Q: What does r2SCAN+rVV10 give for a (112̄0) slab of Li₂NbF₆ in P3̄1m (9.9 Å thick film)?
A: The work function is 4.41 eV.

Q: What does PBEsol give for a (101̄0) slab of Ta₂CoAl₃ in P6₃/mmc (13.2 Å thick film)?
A: The work function is 4.11 eV.

Task: estimate the HSE06 result for a (0001) slab of Mg₄Zn₃ in P6₃/m (4.6 Å thick film) (remark: doubtful).
Answer: work function 3.92 eV

Q: What does HSE06 give for the (001) surface of Ti3MoIr in Cmcm (4.4 Å film)?
A: The work function is 4.27 eV.

Q: What does r2SCAN give for Al_Sn (site 2 of 4) in a sheet of HfSn₄SSe₉ (dopant: Al, 12.5%) (remark: doubtful)?
A: The work function is 6.32 eV.

Q: What does HISS give for a (110) slab of FePtCu in Imm2 (8.6 Å thick film) (remark: doubtful)?
A: The work function is 4.86 eV.

Q: What does HSE06 give for a (112̄0) slab of RhCo in P3̄m1 (7.8 Å thick film) (remark: doubtful)?
A: The work function is 4.40 eV.

Task: estimate the OFR2 result for a sheet of NbTe2 in P63/mmc (1 layer).
Answer: work function 4.61 eV

Q: What does r2SCAN+D3(BJ) give for an atomically thin sheet of HfTa₂TiSe₈ in Cm (1L)?
A: The work function is 5.06 eV.

Q: What does PBEsol give for a thin (100)-oriented layer of Mn₂Pt₅Zn (t_film ≈ 8 Å, surface ∥ parent {110}_cubic)?
A: The work function is 4.74 eV.

Q: What does PBEsol give for a (110) slab of NbMoCr₂C₂ in P4mm (4.3 Å thick film)?
A: The work function is 4.46 eV.

Q: What does TM give for a (010) slab of Y₅TeSe₅ in C2/m (8.6 Å thick film)?
A: The work function is 2.95 eV.

Task: estimate the r2SCAN+SOC result for a (100) slab of LaPtPdGa₂ in P4/nmm (4.3 Å thick film).
Answer: work function 3.12 eV

Q: What does PBEsol give for the (001) surface of PdTeI in P42/mmc (11.2 Å film)?
A: The work function is 5.26 eV.

Task: estimate the r2SCAN+SOC result for a (110) slab of HfAuAg in P4/mmm (7.5 Å thick film).
Answer: work function 4.43 eV

Q: What does HSE06 give for the (11-20) surface of Pd3AuSn6 in R-3m (8.8 Å film)?
A: The work function is 4.49 eV.

Task: estimate the r2SCAN+D3(BJ) result for a (101̄1) slab of AlB2-type yttrium diboride in P6/mmm (11.4 Å thick film).
Answer: work function 3.19 eV

Q: What does optB86b-vdW give for the (110) surface of TiPdZnAl in F-43m (8.7 Å film)?
A: The work function is 4.64 eV.

Q: What does HSE06 give for a (101̄0) slab of VCu₂ in P6/mmm (10.7 Å thick film)?
A: The work function is 5.06 eV.

Q: What does PBEsol+D3(BJ) give for a (110) slab of BaAg₂Sb₂ in P4/nmm (9.5 Å thick film)?
A: The work function is 4.03 eV.

Q: What does r2SCAN+SOC give for a sheet of TaWS3Se in Cm (3 layers) (remark: doubtful)?
A: The work function is 5.97 eV.

Task: estimate the r2SCAN result for a (112̄0) slab of Ba₂RhNi₂ in R3̄m (6.3 Å thick film).
Answer: work function 2.40 eV

Q: What does r2SCAN+rVV10 give for a (110) slab of lead polonide (PbPo) in Fm3̄m (7.0 Å thick film)?
A: The work function is 4.45 eV.

Q: What does r2SCAN+SOC give for a (100) slab of PtZn₃ in Pmmn (8.7 Å thick film)?
A: The work function is 4.80 eV.

Q: What does HSE06 give for the (100) surface of Zr4N5 in I4/m (14.4 Å film)?
A: The work function is 2.11 eV.

Q: What does PBEsol give for a (112̄0) slab of TiNb₃C₂P₂ in P3m1 (6.5 Å thick film)?
A: The work function is 4.09 eV.

Task: estimate the MS-B86bl result for a (101̄0) slab of Y₃PtAl₃Si₂ in P6̄2m (17.8 Å thick film).
Answer: work function 2.76 eV

Task: estimate the AM05 result for a thin (100)-oriented layer of BaCoSi₂ (thickness: approx. 10 Å, indexing: ordered cell, substitution: Ca for outermost Ba).
Answer: work function 3.42 eV

Q: What does r2SCAN give for a thin (110)-oriented layer of TiMo₂ (~11 Å thick, outermost Ti replaced by Al)?
A: The work function is 4.47 eV.

Q: What does BEEF-vdW give for an atomically thin sheet of FeGeOSe in Pca2₁ (1L) (remark: not the ground state)?
A: The work function is 4.58 eV.

Task: estimate the HSE06 result for a (010) slab of Sc₃Hf₂ZrN₆ in C2/m (4.8 Å thick film).
Answer: work function 2.77 eV

Q: What does r2SCAN give for a (112̄0) slab of TiTaAlN in P6̄m2 (7.5 Å thick film)?
A: The work function is 3.50 eV.